Al5Sb4P (Cmc21) by r²SCAN+rVV10 -> mass per unit volume 3.99 g cm⁻³, ΔE vs. competing phases 31 meV per atom, E_coh per atom 3.65 eV atom⁻¹